Ca2Mg4NiS7 (R-3m, #166) / DFT-r2SCAN / theoretical E_g 1.55 eV